First-principles data

formula; space group; functional; remark; result
H8NC3Cl; P21/c; hybrid DFT (HSE06); -; "calculated lowest direct band-gap energy E_dir 7.129 eV; direction-averaged hole mass m_h (harmonic mean) 3.308 m₀"
Sn2W2S3Se5; P3m1; DFT (LDA); doubtful: it includes the strain energy of another functional's geometry; enthalpy of formation -0.3 eV atom⁻¹